compound  symmetry  system  functional  remark  result
gaseous W(GeH3O)(OH)Cl2  -  -  r²SCAN-D4//ωB97X-D3(BJ)  strong spin-orbit coupling is left out  spin-state splitting (singlet minus triplet) 18.5 kJ mol⁻¹
F-terminated amorphous HfO2 (6.7 F nm⁻²)  -  Ti atom (bonded to 4 Cl, and to O and F of the surface) of intact adsorbed TiCl4, surface coverage 0.84 nm⁻²  r²SCAN ΔSCF on r²SCAN+rVV10 geometries  its lab check passed, but had no case like this; one small patch, and a learned potential made the glass; the surface is metastable, as it has a lower form; its calibration, in a metal, may not carry over; a bond of the surface opens; less sure, as electrons probably drifted into a level that the hole pulls down; less sure for a transition metal in a compound  Ti 2p3/2 core-level binding energy (CLBE, from the surface's pre-adsorption vacuum level, aligned to one measured peak) 463.61 eV
gas-phase dissociative ionization e⁻ + NbF5(NCMe) → NbF4(NCMe) + F⁺ + 2 e⁻  -  NCMe: acetonitrile  PBE0-D3(BJ)//ωB97X-D3(BJ)  not checked against measurements  thermochemical threshold Eth(0 K) 22.58 eV
a-InGaZnO (In:Ga:Zn = 2:3:1)  -  O atom (neighbours Ga at 1.96 Å (which has 4 O), In at 2.22 Å (5 O), In at 2.27 Å (5 O), In at 2.30 Å (6 O); 2.42 Å from the defect) at an O vacancy (charge +2; the missing O was bonded to 4 In; nearest metals In at 2.2 Å, In at 2.4 Å, In at 2.6 Å, Ga at 2.7 Å and In at 2.8 Å)  LAK with a full core hole on r²SCAN geometries  such values missed their lab check; a learned potential made the glass  chemical shift of the O K absorption edge onset vs. the same atom with the defect absent 0.14 eV; shift in the center of gravity of the O K-edge absorption relative to the same atom without the defect 0.01 eV
Ru(acac)2(CO)2 adsorbed on Ru(10-15) precovered with 1.2 acac per nm²  -  1.69 nm² cell, acac: acetylacetonate  rev-vdW-DF2  this method missed its lab check on clean surfaces; an adsorbed state may be short-lived; it binds differently on the clean surface  adsorption energy relative to that on the clean surface (positive = destabilized) 0.63 eV
gaseous Ti(C5Me5)  -  name: (pentamethylcyclopentadienyl)titanium  binary-encounter-Bethe (BEB) theory on G0W0 levels//ωB97X-D3(BJ)  not checked against measurements; a ground state's spin is unsure  Maxwellian EII rate coefficient at kT_e = 2 eV 3.9e-15 m³/s; Maxwellian EII rate coefficient at kT_e = 3 eV 1.6e-14 m³/s; Maxwellian EII rate coefficient at kT_e = 5 eV 6.7e-14 m³/s; Maxwellian EII rate coefficient at kT_e = 10 eV 2.7e-13 m³/s
vacant O site near the boundary between non-crystalline La2O3 and non-crystalline SiO2  -  1.2 Å into the amorphous SiO2 from interface 1, total charge 0, reaction: Si-Si + H2O → Si-OH + H-Si  RPBE  one path at one site in one model; a route with other bond changes is lower; not checked against measurements  Ea,rev 2.67 eV
ferroelectric orthorhombic (Pca2_1) Hf0.5Zr0.5O2(001) sandwiched between RuAl(110) electrodes under short-circuit conditions  -  8 cation planes thick, ordered alloy, CsCl-type RuAl strained to fit the film, abrupt single-domain model, polarization counted from cubic fluorite, with 1/2 O removed and 1/2 F added for each outermost cation at its top interface  PBEsol with a finer k-mesh on r²SCAN+rVV10 geometries  not checked against measurements  up-polarity energy with respect to down polarity -0.24 J/m²
copper dialuminide  I4/mcm, No. 140  random substitution of aluminum by chlorine, 4% of Al sites, equivalent to 2.9 per 100 total lattice sites  LDA on PBEsol geometries  many defects may have changed form on relaxing  g(EF), electronic density of states per atom at the Fermi level 0.32 states/(eV atom)
otherwise H-covered Si(110)  -  band of the rock of GeH3 bonded to Ge (2 modes per cell) at the reacting site after the step Ge2H6(g) → GeH3* + GeH3* (at two bonded surface atoms (bare Si and bare Ge)), 1.3 nm² cell  DFT-PBEsol  not checked against measurements; the product may have lower forms; rough, from few k-points  per-cell infrared absorption intensity summed over x and y in the surface plane 0.4 km/mol
Al  Fm-3m  P in an interstitial position, lowest-energy site, P coordinated by 6 Al, host Al pushed off lattice sites  DFT-r2SCAN  -  shortest P-Al interatomic distance 2.24 Å; P–vacancy distance (vacancy on the nearest ideal Al site) 1.47 Å
Ge(111) surface with each topmost Ge atom bonded to one H atom  -  etch step (*Ge)GeBr3 + HF(g) + H2O(g) → *GeH + GeBr3F(g) + H2O(g) (HF breaking the last Ge-Ge back bond, with H2O as the proton's relay), 1.25 nm² supercell  HSE06-D3(BJ)//r²SCAN+rVV10  its k-points omit Γ, so the gap may be too wide  calculated energy gap Eg of the thin slab with its surface states prior to the reaction 1.82 eV; highest occupied orbital energy of the initial slab on the absolute vacuum scale -5.46 eV; lowest unoccupied level of the slab relative to the vacuum level before reaction -3.64 eV; calculated transition-state bandgap of the thin slab with surface states 1.13 eV; calculated band gap Eg of the thin slab after reaction (surface states included, any gas-phase product removed) 1.82 eV; vacuum-aligned highest occupied level of the product slab, free of gaseous products -4.87 eV
N-covered InP(110) at a coverage of 4.1 N atoms/nm², starting from the clean surface  -  surface unit cell of 1.47 nm²  HSE06//r²SCAN+rVV10  a rebuilt layer, which a real surface needn't reach; r2SCAN+rVV10 missed its lab check on level shifts  vacuum level offset between the modified and unmodified surfaces (modified minus unmodified), referenced to the bulk-like region of the slab -0.15 eV
reactant complex of the gas-phase oxidative addition MoHCp(CO)2 + CH3CH2I → MoH(C2H5)CpI(CO)2  -  singlet state  PBE0-D3(BJ)//ωB97X-D3(BJ)  not checked against measurements  relative enthalpy at 298 K (vs. separated reactants) -112.8 kJ mol⁻¹
a Si dangling bond (backed by three Si) near the interface of SiO2 on Si0.75Ge0.25(001) strained to Si  -  0.8 Å into the Si0.75Ge0.25 from interface 2, total charge 0, reaction: Si• + HCl → Si-Cl + H  LC-ωPBE  one path at one site in one model; not checked against measurements  reaction energy for infinitely separated reactants and products 1.13 eV
a-InGaZnO (In:Ga:Zn = 3:2:1)  -  O atom (neighbours In at 2.10 Å (which has 5 O), In at 2.11 Å (6 O), In at 2.11 Å (5 O); 3.02 Å from the defect) at an O vacancy holding one H (charge -1; as H on metal; the missing O was bonded to 2 In and 1 Ga; nearest metals In at 1.9 Å, In at 2.1 Å, Ga at 2.4 Å, Ga at 3.3 Å and Ga at 3.4 Å)  DFT-r2SCAN  such values missed their lab check; a learned potential made the glass; it may ionize in a larger cell; metals trap two of the electrons, and in HSE06 such forms are almost never as stable as charge +1  ¹⁷O C_Q 5.84 MHz; electric field gradient asymmetry parameter 0.10
amorphous InZnO_x (In/Zn = 1/3)  -  O atom (bonded to 4 Zn; 3.40 Å from the defect) at interstitial H (charge -1; as a hydroxyl; nearest metals In at 2.5 Å, Zn at 2.5 Å, Zn at 2.6 Å, Zn at 2.6 Å and Zn at 2.7 Å)  LAK on r²SCAN geometries  such values missed their lab check; a learned potential made the glass; it may ionize in a larger cell; metals trap two of the electrons, and in HSE06 such forms are almost never as stable as charge +1; includes a lasting rearrangement of the glass  ¹⁷O C_Q 1.41 MHz
a Ga vacancy near the interface of pseudomorphic In0.5Ga0.5As on InP(001)  -  5.2 Å into the In0.5Ga0.5As from interface 1, at a site bonded to 4 As  DFT-HSE06  one site in one model  net spin moment, q = -2 1 μ_B; R_min(As-As) across the vacancy (charge -2) 3.45 Å; largest atomic Hirshfeld spin population, on As, charge state -2 0.26 μ_B
MgZnO2 (Pmc21) with 6.25% of the Mg sites occupied by Zr (1.3×10²¹ cm⁻³)  -  ordered alloy supercell, periodic charge-neutral doping, pristine r2SCAN lattice constants, SOC not included  LAK on r²SCAN geometries  not checked against measurements  ΔE_VBM (doped minus undoped, host cores aligned) -0.076 eV; Bloch spectral weight of the VB edge 89 %; atom-projected weight of Zr at the valence band edge EV 0.1 %; change in CBM energy due to doping, with the host atom cores as reference -0.101 eV; remaining spectral weight at the bottom of the conduction band 98 %; Zr contribution to the conduction band minimum 1.6 %
α-GaN  -  substitutional Rh impurity at the Ga site, charge +1, spin 1/2, about C1 symmetry, nucleus: Ga with 4 N at 1.93 to 1.94 Å, 3.27 Å from the atom with the most spin  DD-PBE0 on HSE06 geometries  -  ⁶⁹Ga quadrupole coupling constant 8.32 MHz; spin-up minus spin-down electron count in the atom's Voronoi cell 0.011 electrons
beta-Ga2O3  C2/m  substitutional Pd impurity at the Ga site, Ga site with O coordination number 6 and average bond distance 2.00 Å, supercell moment 1 μB for charge 0, 2 μB for charge -1  HISS  the host also self-traps holes; such barriers missed their lab check, and real ones can be far lower  Marcus barrier for valence-band hole capture by the -1 charge state 0.77 eV
N dangling bond (backed by two Ga and one Al) near the interface of SiO2 on the polar faces of Al0.25Ga0.75N  -  0.8 Å into the Al0.25Ga0.75N from interface 2, the N face, (000-1), of Al0.25Ga0.75N against SiO2, total charge 0, reaction: N-H + H′2 → N-H′ + HH′  HSE06 + transition-state theory with a kT/h prefactor  one path at one site in one model; not checked against measurements  log10 kf (kf in s⁻¹, ZPE-corrected) at 125 °C -15.5; log10 kf (kf in s⁻¹, ZPE-corrected) at 400 °C -3.7; log10 of the ZPE-corrected reverse rate constant in s⁻¹ at 125 °C -15.5; log10 of the ZPE-corrected reverse rate constant in s⁻¹ at 400 °C -3.7
luzonite Ga3AlAs4  -  substitutional Re impurity at the Al site, ordered phase of the alloy  r²SCAN with HSE06 band edges  spin-orbit coupling matters here, and is left out; less sure for a partly filled d or f shell  (+/0) donor level above the valence band 0.40 eV; (+/0) donor level below the conduction band 1.27 eV
oxidation of the Si-H bond of Si(SiH3)2(OH)-H by peracetic acid in HF-containing aqueous solution, Si(SiH3)2(OH)-H modelling Si  -  3 extra explicit H2O, preassociated etchant at 1 mol/L, multistep oxidation  LC-ωPBE-D3(BJ)/SMD//B3LYP-D4  this method missed its lab check; in ωB97M-V/SMD it lies below a neighboring minimum, so is no barrier from that side  Gibbs free energy difference ΔG at 25 °C of transition state 1 (Si-O formation accompanied by H transfer) with respect to the sum of the isolated reactants 52.4 kJ mol⁻¹